Calculated properties

Task: estimate the a collision-limit estimate on ωB97M-V//PBE0-D3(BJ) with Lindemann falloff result for the gas-phase reaction Si(CH3)3(N(C(CH3)(NCH3))(CH3)) → Si(CH3)3(NC(CH3)(NCH3)) + CH3 (remark: not checked against measurements; a species has a lower, rearranged form).
Answer: log10 of an upper bound on the rate constant in s⁻¹ (300 °C, in 100 Pa of N2) -11.1

Task: estimate the a collision-limit estimate on ωB97M(2)//PBE0-D3(BJ) with Lindemann falloff result for the gas-phase reaction Al(CH3CH(CH3)O)(CH3)2 → Al(CH3)2 + CH3CH(CH3)O (remark: not checked against measurements).
Answer: log10 of an upper bound on the rate constant in s⁻¹ (300 °C, in 100 Pa of N2) -26.3

Q: What does a collision-limit estimate on ωB97M-V//PBE0-D3(BJ) with Lindemann falloff give for the gas-phase reaction Pt(acac)2 → Pt(acac) + acac (acac: acetylacetonate) (remark: not checked against measurements)?
A: The log10 of an upper bound on the rate constant in s⁻¹ (300 °C, in 100 Pa of N2) is -18.6.

Q: What does a collision-limit estimate on ωB97M(2)//PBE0-D3(BJ) with Lindemann falloff give for the gas-phase reaction Ir(MeCp)(chd) → Ir(chd) + MeCp (chd: 1,3-cyclohexadiene) (remark: not checked against measurements)?
A: The log10 of an upper bound on the rate constant in s⁻¹ (300 °C, in 100 Pa of N2) is -29.5.

Task: estimate the a collision-limit estimate on r2SCAN-D4//PBE0-D3(BJ) with Lindemann falloff result for the gas-phase reaction Al(dmap)Cl2 → Al(dmap)Cl + Cl (dmap: 1-dimethylamino-2-propoxide) (remark: not checked against measurements).
Answer: log10 of an upper bound on the rate constant in s⁻¹ (300 °C, in 100 Pa of N2) -29.9

Q: What does a collision-limit estimate on ωB97M-V//PBE0-D3(BJ) with Lindemann falloff give for the gas-phase reaction RhCl(PF3)2 → RhCl(PF3) + PF3 (remark: not checked against measurements; unsure, as CCSD(T) disagrees; spin-orbit coupling is treated only roughly; a ground state's spin is unsure; the products need a change of spin)?
A: The log10 of an upper bound on the rate constant in s⁻¹ (300 °C, in 100 Pa of N2) is 2.2.

Q: What does a collision-limit estimate on r2SCAN-D4//PBE0-D3(BJ) with Lindemann falloff give for the gas-phase reaction Ni(CO)4 → Ni(CO)3 + CO (remark: not checked against measurements)?
A: The log10 of an upper bound on the rate constant in s⁻¹ (300 °C, in 100 Pa of N2) is 3.6.

Q: What does a collision-limit estimate on PBE0-D3(BJ) with Lindemann falloff give for the gas-phase reaction AlH(N(CH3)2)2 → AlH(N(CH3)2)(CH3N) + CH3 (remark: not checked against measurements)?
A: The log10 of an upper bound on the rate constant in s⁻¹ (300 °C, in 100 Pa of N2) is -12.3.

Q: What does a collision-limit estimate on CCSD(T)//PBE0-D3(BJ) with Lindemann falloff give for the gas-phase reaction Ir(acac)(cod) → Ir(acac) + cod (acac: acetylacetonate, cod: 1,5-cyclooctadiene) (remark: not checked against measurements)?
A: The log10 of an upper bound on the rate constant in s⁻¹ (300 °C, in 100 Pa of N2) is -24.3.

Q: What does a collision-limit estimate on PBE0-D3(BJ) with Lindemann falloff give for the gas-phase reaction Al(iPr-amd)I2 → Al(CH3CH(CH3)NC(CH3)NCHCH3)I2 + CH3 (iPr-amd: N,N'-diisopropylacetamidinate) (remark: not checked against measurements)?
A: The log10 of an upper bound on the rate constant in s⁻¹ (300 °C, in 100 Pa of N2) is -8.4.

Q: What does a collision-limit estimate on ωB97M-V//PBE0-D3(BJ) with Lindemann falloff give for the gas-phase reaction SiH4 → SiH3 + H (remark: not checked against measurements)?
A: The log10 of an upper bound on the rate constant in s⁻¹ (300 °C, in 100 Pa of N2) is -21.5.

Task: estimate the a collision-limit estimate on PBE0-D3(BJ) with Lindemann falloff result for the gas-phase reaction CH3C(CH3)O → CH3C(CH2)O + H (remark: not checked against measurements).
Answer: log10 of an upper bound on the rate constant in s⁻¹ (300 °C, in 100 Pa of N2) -18.4

Task: estimate the a collision-limit estimate on ωB97M(2)//PBE0-D3(BJ) with Lindemann falloff result for the gas-phase reaction Rh(MeCp)(chd) → Rh(MeCp) + chd (chd: 1,3-cyclohexadiene) (remark: not checked against measurements; the products need a change of spin).
Answer: log10 of an upper bound on the rate constant in s⁻¹ (300 °C, in 100 Pa of N2) -13.5

Task: estimate the a collision-limit estimate on PBE0-D3(BJ) with Lindemann falloff result for the gas-phase reaction IrCp(CO)2 → Ir(CO)2 + Cp (remark: not checked against measurements; spin-orbit coupling is treated only roughly).
Answer: log10 of an upper bound on the rate constant in s⁻¹ (300 °C, in 100 Pa of N2) -16.6

Task: estimate the a collision-limit estimate on ωB97M(2)//PBE0-D3(BJ) with Lindemann falloff result for the gas-phase reaction CH3C(CH2)CH3 → CH3CCH2 + CH3 (remark: not checked against measurements).
Answer: log10 of an upper bound on the rate constant in s⁻¹ (300 °C, in 100 Pa of N2) -19.1

Q: What does a collision-limit estimate on ωB97M-V//PBE0-D3(BJ) with Lindemann falloff give for the gas-phase reaction AlH(N(CH3)2)2 → Al(N(CH3)2)2 + H (remark: not checked against measurements)?
A: The log10 of an upper bound on the rate constant in s⁻¹ (300 °C, in 100 Pa of N2) is -17.5.